Simulation summary

Calculations on a surface Co atom (bonded to 9 Co, and to Si and Cl of the adsorbate; 0.2 Å above the adsorbate-free surface's top heavy atom) beside reacted Si(nPr)Cl3 (split into C3H7ClSi (on Co) and 2 × Cl (on Co)) on adsorbate-free Co(0001) (surface coverage 1.19 nm⁻²) with PBEsol ΔSCF on r2SCAN+rVV10 geometries (remark: its lab check passed, but had no case like this; other products may be lower; about the mean of a spin-split line) yield a Co 2p3/2 relative binding energy (substrate line set to zero) of -0.18 eV.